crystal  case  method  remark  effective coordination number of H  mean bond distance of H to its bonded neighbours [Å]
tetragonal (P42/nmc) HfO2:Al,H with Al at a cation-site fraction of 6.25% and H at an anion-site fraction of 3.12%  cell and ions relaxed to zero stress, single Hf30Al2O62H2 SQS cell  r²SCAN+rVV10  the tetragonal cell is distorted, and is tetragonal only on average  2.6  2.075
non-polar orthorhombic (Pbcn) HfO2 with Al on 3.12% of the cation sites and H on 1.56% of the anion sites  stress-free, one quasi-random Hf31AlO63H cell  r²SCAN+rVV10  -  2.6  2.175